According to r2SCAN+rVV10, a shorted capacitor of wurtzite Ga0.67Sc0.33N (0001) between Ti-ended TiB2(0001) electrodes (8 cation planes thick, ordered alloy with zigzag chains of the rarer cation, AlB2-type TiB2 strained to fit the film, single domain, at the interface that the polarization points away from) (remark: not checked against measurements; the electrode is strained by up to 5.3%; an interface reacted) has a surface density of contacts between the film's Sc and the electrode's Ti of 10.6 per nm², a shortest contact distance between film Sc and electrode Ti atoms of 2.96 Å and a mean separation of film Sc and electrode Ti atoms in contact across the interface of 2.98 Å.